Compound & Space group & System & Theory & Remark & Result \\
\hline
AgZnInTe₃(010) & Cm & - & DFT-r2SCAN & - & surface energy per unit area 0.27 J/m² \\
WMoB & Fmmm & gap: HSE06 & an index that was given by hand & with an index that was given by hand & reticle-induced offset in best focus between two pitches 13.2 nm; film thickness required to reach an optical density of 3 at 193 nm 42 nm; image contrast of the mask's dense lines 91.3 %; n (film, λ = 193 nm) 1.05; k_film(193 nm) 2.64 \\